1. α-cristobalite SiO2(101) surface with 4.9 single silanol groups/nm², reaction O-Y(C5H5)2* + H2O → O-Y(C5H5)(OH)* + CpH (co-reactant's ligand exchange; following O-H* + YCp3 → O-Y(C5H5)2* + CpH; the grafted Y is bonded to one O and one OH of the surface), 1.63 nm² cell: transition-state theory on rev-vdW-DF2//r2SCAN+rVV10 (remark: r2SCAN+rVV10 missed its lab check on barriers; the products lie above the transition state) log10 of the first-order rate constant in s⁻¹ for barrier crossing from the adsorbed state at 400 °C 6.1